DFT results

[DFT-LDA] Na2CaSbH (P4/mmm): volume = 20.3 Å³ per atom